Q: What does MS0 give for a neutral oxygen vacancy defect (site 3 of 3) in monoclinic Mg₂CdSn₃O₆ (space group Cm) (pure-element reservoirs, 48-atom supercell) (remark: doubtful: it includes the strain energy of another functional's geometry)?
A: The formation energy E_f is 4.44 eV.